Computed values

DFT-HSE06 gives Ta on Zr's site in monoclinic ZrO2 (P21/c) (charge 0, spin 1/2, about C1 symmetry, nucleus: Zr with 7 O at 2.06 to 2.27 Å, 3.47 Å from the atom with the most spin) (remark: hardly checked against measurements for such a metal; the isotropic part lacks core polarization) an axial hyperfine parameter b of ⁹¹Zr (defined by A∥ = a + 2b) of -0.43 MHz.
DD-PBE0 on HSE06 geometries predicts that a complex of a Si-for-Al substitution and a Zr-for-Al substitution in α-Al₂O₃ (R-3c, #167) (charge +1, spin 1/2, about C1 symmetry, nucleus: Zr with 6 O at 1.99 to 2.19 Å, part of the defect and with the most spin) (remark: hardly checked against measurements for such a metal; this charge is never the stable one; the orbital term is left out, and may be large; the isotropic part lacks core polarization) has an axial hyperfine parameter b of ⁹¹Zr (defined by A∥ = a + 2b) of 26.7 MHz.
PBEsol on HSE06 geometries gives F on O's site next to Ga on Hf's site in HfZrO4 (Pc) (polar orthorhombic phase, Hf and Zr in alternate (001) planes, charge -1, spin 1/2, on the O site with 2 Hf and 1 Zr at a mean 2.11 Å, about C1 symmetry, nucleus: Zr with 7 O at 2.01 to 2.30 Å, 3.45 Å from the atom with the most spin) (remark: this charge is never the stable one; the isotropic part lacks core polarization) an axial hyperfine parameter b of ⁹¹Zr (defined by A∥ = a + 2b) of -1.00 MHz.
DFT-HSE06 gives a complex of an Y-for-Zr substitution and interstitial H in zircon (ZrSiO₄) (charge -1, spin 1/2, about C1 symmetry, nucleus: Zr with 8 O at 2.16 to 2.35 Å and 1 H at 2.55 Å, with the most spin) (remark: hardly checked against measurements for such a metal; this charge is never the stable one; the orbital term is left out, and may be large; the isotropic part lacks core polarization) an axial hyperfine parameter b of ⁹¹Zr (defined by A∥ = a + 2b) of 26.8 MHz.